With r2SCAN meta-GGA, we obtain for Al$_{3}$InP$_{3}$As (R3m, rhombohedral) a formation energy of -0.61 eV atom⁻¹. With GW (G0W0 from HSE06), we obtain for ordered In$_{0.2}$Ga$_{0.8}$Sb (I$\bar{4}$m2, tetragonal) a calculated smallest direct gap of 0.839 eV. Calculations on NiCaC$_{2}$ (Amm2, orthorhombic) with DFT-LDA yield a softest optical mode frequency at q = 0 (negative if unstable) of 220.5 1/cm. Calculations on MoZrS$_{4}$ (Pmmn, orthorhombic) with GFN1-xTB (tight binding) (remark: doubtful: it relaxed to a cell whose proportions differ from the given one's by over 8%) yield a polycrystalline shear modulus in the Voigt-Reuss-Hill approximation of 18.97 GPa, an aggregate Young's modulus Y (VRH) of 50.75 GPa and a Poisson's ratio (Voigt–Reuss–Hill average) of 0.338. Calculations on Ga2AlB3N2P4 (Cm) (-0.75% biaxial strain in the (001) plane) with PET-OMAD-S (machine-learned potential) yield an average volume per atom of 12.9 A^3/atom. With r2SCAN meta-GGA, we obtain for Ag2CdVTe4 (I-42m) an electronic density of states near the Fermi level (within about 0.2 eV) of 0.403 states/eV per atom, a spin polarization near the Fermi level of 79.91 % and a maximum site-projected spin moment of 1.637 μ_B. In the lab, ZnB2O4 (phase not stated) shows a refractive index of 1.673 (at 589 nm, greatest principal value). Calculations on ZnB2O4 (zinc metaborate) (C2/c) with HSE06+BSE yield a lowest direct exciton binding energy of 1.129 eV and a n$_{BSE}$(589 nm) of 1.789. Calculations on Al$_{3}$ZnTi$_{3}$Si$_{2}$ (P$\bar{6}$2m, hexagonal) with PET-OMat-S (machine-learned potential) (remark: without LO-TO splitting) yield a highest optical phonon frequency at Γ of 407 1/cm. Calculations on HfScYMgO$_{6}$ (R3, rhombohedral) ((0001)-plane biaxial strain: -1.2%) with DFT (PBEsol) yield an energy difference ΔE with respect to the unstrained lattice of 3.744 meV per atom and a mean in-plane stress σ$_{∥}$ (positive = tensile) of -4.199 GPa. With DFT (PBEsol), we obtain for YH2S2Cl (P21/m) an ε$_{s}$ of 8.5. Calculations on Ni$_{4}$ZrTi$_{2}$Sb$_{4}$ (I$\bar{4}$2m, tetragonal) (under +4.5% shear between [100] and [001]) with HSE06 hybrid DFT yield a softest optical mode frequency at q = 0 (negative if unstable) of 102.4 1/cm. Calculations on HfZnO$_{3}$ (R$\bar{3}$, rhombohedral) with AK13 yield an average electronic part of the relative permittivity of 4.074, a zero-frequency electronic refractive index (directional average) of 2.018 and a signed birefringence (n$_{ε}$ − n$_{ω}$) of -0.125. Calculations on Zr$_{3}$MgN (Pmmm, orthorhombic) (-1.2% [100] uniaxial strain) with r2SCAN meta-GGA yield an a of 3.290 Å, a cell length b of 4.439 Å, a c-axis lattice parameter of 6.500 Å, a density ρ of 5.457 g/cm3, an avg. NN distance r$_{NN}$ of 2.434 Å and a min. N–1NN distance of 2.219 Å. Calculations on Ni$_{2}$YSi$_{2}$ (I4/mmm, tetragonal) ((110)-plane biaxial strain: +1%) with OFR2 yield an electronic density of states near the Fermi level (within about 0.2 eV) of 0.630 states/eV per atom, an energy difference ΔE with respect to the unstrained lattice of 2.115 meV per atom and a mean in-plane stress σ$_{∥}$ (positive = tensile) of 2.314 GPa. With PET-MAD-S 1.6 (machine-learned potential), we obtain for MgHg2TeSSe (P21) an incompressibility of 46 GPa. With r2SCAN meta-GGA, we obtain for CSi$_{3}$ (P$\bar{6}$m2, hexagonal) ((0001)-plane biaxial strain: +1.5%) an electronic density of states near the Fermi level (within about 0.2 eV) of 0.113 states/eV per atom, an energy difference ΔE with respect to the unstrained lattice of 5.336 meV per atom and a mean in-plane stress σ$_{∥}$ (positive = tensile) of 3.879 GPa. Calculations on Al$_{5}$AgPd$_{4}$ (P4/mmm, tetragonal) with r²SCAN+rVV10 yield a calculated band gap E$_{g}$ of 0.00 eV. Calculations on SnSrBr$_{6}$ (Fm$\bar{3}$m, cubic) with GLLB-SC (remark: doubtful) yield a hole effective mass (harmonic mean over directions) of 1.969 mₑ. Calculations on B2 rhodium aluminide with PET-MAD-S 1.6 (machine-learned potential) yield an average volume per atom of 13.2 A^3/atom. With DFT (PBEsol), we obtain for Ni$_{2}$RhCo$_{3}$Al$_{2}$ (Fmmm, orthorhombic) an average nearest-neighbor distance around Rh (CN = 12) of 2.535 Å. With SevenNet-l3i5 (machine-learned potential), we obtain for PNbO$_{4}$ (Cmcm, orthorhombic) (remark: doubtful: it relaxed to a cell whose proportions differ from the given one's by over 8%; without LO-TO splitting) a highest optical phonon frequency at Γ of 1010 1/cm. With r2SCAN meta-GGA, we obtain for V$_{2}$GaInO$_{8}$ (C2/m, monoclinic) a density ρ of 4.578 g/cm3, an avg. NN distance r$_{NN}$ of 1.766 Å, an a of 8.350 Å, a cell length b of 5.658 Å, a c-axis lattice parameter of 6.363 Å and a conventional unit-cell parameter β of 90.04 degrees. Calculations on BaMgSiSn$_{2}$ (I$\bar{4}$m2, tetragonal) (at the lattice parameters of BaMgGaSn$_{2}$) with HSE06 hybrid DFT yield a calculated band gap E$_{g}$ of 0.00 eV. With DFT (PBEsol), we obtain for YMg$_{2}$N (R$\bar{3}$m, rhombohedral) an incompressibility of 57 GPa. With r2SCAN meta-GGA, we obtain for HfWGe2Si2 (P4mm, tetragonal) (with the lattice vectors of NbWGe2Si2) an electronic density of states near the Fermi level (within about 0.2 eV) of 0.275 states/eV per atom, an intraband plasma frequency ω$_{p}$ (isotropic average) of 4.929 eV, a bare in-plane plasma frequency ω$_{p}$,ab of 5.383 eV, a Drude plasma energy ħω_p along the c axis of 3.867 eV, a direction-averaged resistivity scaling figure of merit (ρ$_{0λ}$) of 15.30 10⁻¹⁶ Ω m² and an in-plane ρλ product of 13.18 10⁻¹⁶ Ω m². Calculations on Ni2B (I4/mcm) (+2% biaxial strain in the (001) plane) with HSE06 hybrid DFT (remark: without LO-TO splitting) yield a highest optical phonon frequency at Γ of 424 1/cm. With DFT (PBEsol), we obtain for Pb$_{2}$BaS$_{3}$ (P$\bar{3}$m1, trigonal) a softest optical mode frequency at q = 0 (negative if unstable) of 43.25 1/cm. Calculations on CdCaK$_{2}$Sb$_{2}$ (P$\bar{4}$m2, tetragonal) (+1.2% [100] uniaxial strain) with r²SCAN+rVV10+SOC yield an average volume per atom of 34.2 A^3/atom. With HSE12s, we obtain for NaTiFeBiO6 (R3) (remark: doubtful: the run may have ended in a false, metastable or unconverged electronic or spin state) a net magnetic moment μ of 0.20 μ_B/atom. Calculations on ordered Hf$_{0.5}$Ti$_{0.5}$Ag (P4mm, tetragonal) with RPA@r²SCAN yield a formation energy of -0.06 eV atom⁻¹. With PET-OMAD-S (machine-learned potential), we obtain for Zn$_{2}$Cd$_{2}$STe$_{3}$ (Pmm2, orthorhombic) a formation energy of -0.43 eV atom⁻¹. With r²SCAN+rVV10, we obtain for RhSn$_{2}$Cu$_{9}$ (Immm, orthorhombic) a formation energy of 0.03 eV atom⁻¹.